Simulation summary

According to mBJ, neutral antisite phosphorus on the iron sublattice in zuktamrurite (FeP2) (24 atoms/cell) has a net spin magnetic moment per cell of 0.961 Bohr magnetons and a largest single-site spin moment (m_max) of 0.573 Bohr magnetons.
According to PBEsol, a neutral hydrogen-site vacancy in H2NiO2 [P-3m1, trigonal] (45-atom simulation cell, +0.75% equibiaxial strain parallel to (0001)) has a net spin magnetic moment per cell of 17 Bohr magnetons and a largest single-site spin moment (m_max) of 1.566 Bohr magnetons.
According to PBEsol, a tungsten substitutional on niobium (3-fold site) in Nb2LiNaO6 [R3, rhombohedral] (1 in every 8 substituted) has a net spin magnetic moment per cell of 1 Bohr magnetons.
At the rev-vdW-DF2 level, a neutral molybdenum-site vacancy in MoSnS4 [P-6m2, hexagonal] (24 atoms/cell) (remark: doubtful: the moment doesn't fit the electron count, so bands are partly filled on this k-mesh) shows a net spin magnetic moment per cell of 1.792 Bohr magnetons and a largest single-site spin moment (m_max) of 0.208 Bohr magnetons.